Simulation summary

- bare Ir(111), surface Ir atom (bonded to 9 Ir, and to Cl of the adsorbate; level with the adsorbate-free surface's top heavy atom; one of 3 alike) beside reacted SiHCl3 (split into Cl2Si (on Ir), H (on Ir) and Cl (on Ir)), coverage 0.98 per nm²: PBEsol ΔSCF on r2SCAN+rVV10 geometries (remark: its lab check passed, but had no case like this; other products may be lower) core-level Ir 4f7/2 binding energy (from the Fermi level, calibrated to one measured line) 60.48 eV, core-level Ir 4f7/2 binding-energy shift (relative to the substrate's own line) -0.33 eV